Calculated properties

crystal, space group, theory, "weighted hole mobility, the mobility times the density-of-states mass to the power 3/2 [cm²/(V s)]", "hole mobility in the basal plane, where the crystal is tetragonal, trigonal or hexagonal [cm²/(V s)]"
ScAlCO, P63mc, "PBEsol, with HSE06's band energies", 130, 77